First-principles data

crystal & space group & functional & elastic shear modulus [GPa] & Young's modulus E [GPa] \\
\hline
Ti9Li8C79 & Cmmm, orthorhombic & r2SCAN meta-GGA & 101 & 242 \\